DFT results

Calculations on tetragonal La$_{3}$AuZn$_{2}$ [P4/mmm] with DFT-LDA (remark: doubtful: it includes the strain energy of another functional's geometry) yield an energy of formation of -0.4 eV per atom. With HSEsol, we obtain for a monoclinic Ca$_{2}$AlGeAs(010) slab [P2$_{1}$/m] (thickness t = 8.5 Å) a calculated band gap of 0.8 eV.